DFT results

CrC (space group I4₁/amd), lattice parameters set to CrB values / r2SCAN (remark: doubtful: a control may not isolate what it is meant to, or may not be quite as described) / total magnetic moment per atom 0.91 μ_B/atom